Computed values

DFT (PBEsol) predicts that BeHgTe4Zn2 (P-4m2) has an elastic tensor component C13 of 40.49 GPa, an elastic tensor component C33 of 72.99 GPa, an elastic tensor component C44 of 30.08 GPa, a ν_VRH of 0.301, a polycrystalline P-wave velocity of 3.581 km/s and a transverse sound velocity vt of the polycrystalline aggregate of 1.911 km/s. rev-vdW-DF2 gives PtS4Sn (P-3m1) an elastic tensor component C13 of 20.87 GPa, an elastic tensor component C33 of 26.96 GPa, an elastic tensor component C44 of 14.13 GPa and a ν_VRH of 0.238. optB88-vdW predicts that Mg2SeTe (R-3m) has an elastic tensor component C13 of 30.13 GPa, an elastic tensor component C33 of 105.5 GPa, an elastic tensor component C44 of 39.91 GPa, a ν_VRH of 0.216, a polycrystalline P-wave velocity of 4.917 km/s and a transverse sound velocity vt of the polycrystalline aggregate of 2.959 km/s. DFT-LDA predicts that Au2CuAl (P4/mmm) has an elastic tensor component C13 of 166.2 GPa, an elastic tensor component C33 of 179.1 GPa, an elastic tensor component C44 of 73.06 GPa, a ν_VRH of 0.412, a polycrystalline P-wave velocity of 3.956 km/s and a transverse sound velocity vt of the polycrystalline aggregate of 1.529 km/s. r2SCAN meta-GGA gives Pt3W (P4/mmm) an elastic tensor component C13 of 219.2 GPa, an elastic tensor component C33 of 407.1 GPa, an elastic tensor component C44 of 100.4 GPa, a ν_VRH of 0.336, a polycrystalline P-wave velocity of 4.502 km/s and a transverse sound velocity vt of the polycrystalline aggregate of 2.239 km/s. DFT-LDA predicts that IMgO6Tl (P312) has an elastic tensor component C13 of 89.56 GPa, an elastic tensor component C33 of 180.8 GPa, an elastic tensor component C44 of 45.20 GPa, a ν_VRH of 0.322, a polycrystalline P-wave velocity of 5.448 km/s and a transverse sound velocity vt of the polycrystalline aggregate of 2.793 km/s. DFT (PBEsol) gives HgTe5Zn4 (P3m1) an elastic tensor component C13 of 27.89 GPa, an elastic tensor component C33 of 95.31 GPa, an elastic tensor component C44 of 17.23 GPa, a ν_VRH of 0.309, a polycrystalline P-wave velocity of 3.470 km/s and a transverse sound velocity vt of the polycrystalline aggregate of 1.823 km/s. DFT (PBEsol) gives AlAuHf (P-6m2) an elastic tensor component C13 of 98.97 GPa, an elastic tensor component C33 of 184.7 GPa, an elastic tensor component C44 of 76.19 GPa, a direction-averaged ωp of 4.538 eV, an ab-plane unscreened plasma frequency of 3.916 eV and a c-axis Drude plasma frequency of 5.577 eV. DFT (PBEsol) gives FeMn2Nb3 (P4/mmm) an elastic tensor component C13 of 156.8 GPa, an elastic tensor component C33 of 378.8 GPa, an elastic tensor component C44 of 61.93 GPa, a maximum spin magnetic moment on a single atom of 0.964 μ_B, a ν_VRH of 0.345 and a polycrystalline P-wave velocity of 6.192 km/s. DFT (PBEsol) predicts that AlCu2W (P4/mmm) has an elastic tensor component C13 of 162.4 GPa, an elastic tensor component C33 of 200.6 GPa, an elastic tensor component C44 of 152.9 GPa, a ν_VRH of 0.301, a polycrystalline P-wave velocity of 5.317 km/s and a transverse sound velocity vt of the polycrystalline aggregate of 2.837 km/s. DFT (PBEsol) gives LaAuCu2 (R3m) an elastic tensor component C13 of 65.87 GPa, an elastic tensor component C33 of 121.5 GPa, an elastic tensor component C44 of 26.71 GPa, a ν_VRH of 0.351, a polycrystalline P-wave velocity of 3.660 km/s and a transverse sound velocity vt of the polycrystalline aggregate of 1.754 km/s. DFT (PBEsol) gives N2TiY (R-3m) an elastic tensor component C13 of 134.0 GPa, an elastic tensor component C33 of 454.4 GPa, an elastic tensor component C44 of 176.8 GPa, a direction-averaged ωp of 5.453 eV, an ab-plane unscreened plasma frequency of 5.232 eV and a c-axis Drude plasma frequency of 5.870 eV. DFT (PBEsol) predicts that AlNZr2 (R-3m) has an elastic tensor component C13 of 93.50 GPa, an elastic tensor component C33 of 240.5 GPa, an elastic tensor component C44 of 82.34 GPa, a ν_VRH of 0.258, a polycrystalline P-wave velocity of 6.714 km/s and a transverse sound velocity vt of the polycrystalline aggregate of 3.834 km/s. DFT (PBEsol) predicts that Zn2SeTe (P3m1) has an elastic tensor component C13 of 32.20 GPa, an elastic tensor component C33 of 110.0 GPa, an elastic tensor component C44 of 20.86 GPa, a ν_VRH of 0.304, a polycrystalline P-wave velocity of 4.008 km/s and a transverse sound velocity vt of the polycrystalline aggregate of 2.127 km/s. DFT (PBEsol) predicts that Ag2BaRh (R-3m) has an elastic tensor component C13 of 17.09 GPa, an elastic tensor component C33 of 84.19 GPa, an elastic tensor component C44 of 8.78 GPa, a direction-averaged ωp of 3.877 eV, an ab-plane unscreened plasma frequency of 4.415 eV and a c-axis Drude plasma frequency of 2.474 eV. DFT (PBEsol) predicts that LuO8PSbY (I-4m2) has an elastic tensor component C13 of 96.47 GPa, an elastic tensor component C33 of 311.9 GPa, an elastic tensor component C44 of 44.59 GPa, a ν_VRH of 0.336, a polycrystalline P-wave velocity of 6.022 km/s and a transverse sound velocity vt of the polycrystalline aggregate of 2.992 km/s. DFT (PBEsol) gives Rb4ZnSb2 (R-3m) an elastic tensor component C13 of 5.69 GPa, an elastic tensor component C33 of 30.97 GPa, an elastic tensor component C44 of 2.62 GPa, a ν_VRH of 0.316, a polycrystalline P-wave velocity of 2.396 km/s and a transverse sound velocity vt of the polycrystalline aggregate of 1.244 km/s. DFT (PBEsol) gives BeHSbSr (P3m1) an elastic tensor component C13 of 24.83 GPa, an elastic tensor component C33 of 79.15 GPa, an elastic tensor component C44 of 42.93 GPa, a ν_VRH of 0.183, a polycrystalline P-wave velocity of 4.723 km/s and a transverse sound velocity vt of the polycrystalline aggregate of 2.942 km/s. HSE06 hybrid DFT predicts that AsBaMn2Sb (I4mm) (remark: not the ground state; doubtful: it relaxed to a cell whose proportions differ from the given one's by over 8%) has an elastic tensor component C13 of 23.72 GPa, an elastic tensor component C33 of 52.85 GPa, an elastic tensor component C44 of 10.65 GPa, a maximum spin magnetic moment on a single atom of 4.566 μ_B, a ν_VRH of 0.297 and a polycrystalline P-wave velocity of 3.430 km/s. vdW-DF-cx gives Br2SSr2 (R-3m) an elastic tensor component C13 of 9.55 GPa, an elastic tensor component C33 of 20.80 GPa, an elastic tensor component C44 of 7.51 GPa and a ν_VRH of 0.251. DFT (PBEsol) gives PdTaTi2 (P4/mmm) an elastic tensor component C13 of 132.5 GPa, an elastic tensor component C33 of 214.4 GPa, an elastic tensor component C44 of 81.88 GPa, a direction-averaged ωp of 5.219 eV, an ab-plane unscreened plasma frequency of 5.761 eV and a c-axis Drude plasma frequency of 3.917 eV. DFT (PBEsol) gives Au3Nb (P4/mmm) an elastic tensor component C13 of 166.4 GPa, an elastic tensor component C33 of 233.1 GPa, an elastic tensor component C44 of 68.81 GPa, a direction-averaged ωp of 6.421 eV, an ab-plane unscreened plasma frequency of 7.117 eV and a c-axis Drude plasma frequency of 4.729 eV. DFT (PBEsol) gives Mg2CdZn2S5 (R3m) an elastic tensor component C13 of 44.31 GPa, an elastic tensor component C33 of 112.2 GPa, an elastic tensor component C44 of 17.44 GPa, a ν_VRH of 0.349, a polycrystalline P-wave velocity of 5.195 km/s and a transverse sound velocity vt of the polycrystalline aggregate of 2.499 km/s. DFT (PBEsol) gives Al2B4N5P (R3) an elastic tensor component C13 of 83.99 GPa, an elastic tensor component C33 of 328.8 GPa, an elastic tensor component C44 of 80.96 GPa, a ν_VRH of 0.249, a polycrystalline P-wave velocity of 11.01 km/s and a transverse sound velocity vt of the polycrystalline aggregate of 6.366 km/s.